Calculated properties

With r²SCAN, we obtain for the Si_Al defect in Cs2AlF5 (space group P4/mmm, no. 123) (1 in 4) a lattice constant a of 6.707 angstrom, a lattice constant c of 3.863 angstrom, an average distance from the dopant site to its 6 nearest neighbors of 1.703 angstrom and a volumetric strain based on volume per atom of 4.242 %.

Calculations on Cd5ZnS4Se2 (space group Pmm2, no. 25) with HSE06 yield an atomic volume of 26 A^3/atom.

With HSE06, we obtain for stannite Cu2CdSnSe4 (space group I-42m, no. 121) (remark: doubtful) a calculated largest energy gap near the Fermi level of 0.619 eV. When it is measured, the band gap is 0.89 eV (tetragonal).

With HSE06, we obtain for Ir2Rh (space group I4_1/amd, no. 141) an electronic density of states near the Fermi level (within about 0.4 eV) of 0.803 states/eV per atom.

Calculations on the Vac_Hf^× defect in HfZrCS (space group P-3m1, no. 164) (32-atom cell) with r2SCAN+SOC yield an electronic density of states near the Fermi level (within about 0.4 eV) of 0.247 states/eV per atom.

Calculations on the Pd_Ir defect (site 2 of 5) in Hf3VIr12 (space group P4/mmm, no. 123) (1 in 24) with PET-MAD-S 1.6 (machine-learned potential) yield a ΔE_sub of 0.6 eV.

Calculations on the Vac_Sn^× defect (next to 3 Si and 1 Sn) in Sn2Si5 (space group C2/m, no. 12) (42-atom cell) with r²SCAN yield an average outward displacement of the defect's nearest neighbors of -0.391 angstrom and a maximum host-atom displacement Δr_max of 0.613 angstrom.

Calculations on the V2Sn (110) surface (space group I4/mmm, no. 139) (9.1 Å film) with LDA (remark: doubtful: it includes the strain energy of another functional's geometry) yield an E_surf of 1.8 J/m^2.

Calculations on the Br_F defect in elpasolite-type K2LiFeF6 (1 in 24) with PBEsol+U yield a M_tot per cell of 20 Bohr magnetons and a maximum spin magnetic moment on a single atom of 4.273 Bohr magnetons.

Calculations on CaZnSi2N4 (space group I-4, no. 82) with r²SCAN yield a lattice constant a of 4.849 angstrom and a lattice constant c of 7.636 angstrom.

Calculations on YScIrZn (space group F-43m, no. 216) with PBEsol yield a C44 of 34.38 GPa, a polycrystalline Poisson's ratio ν (Hill average) of 0.366, a longitudinal wave velocity of the polycrystalline aggregate of 4.277 km/s, a speed of sound (shear waves, polycrystal) of 1.967 km/s and a Debye temperature from elastic wave velocities of 248.6 K.

Calculations on the Ca3W2N6 (101) surface (space group I4/mmm, no. 139) (11.4 Å film) with PBEsol yield an ionization potential (IP) of 4.0 eV.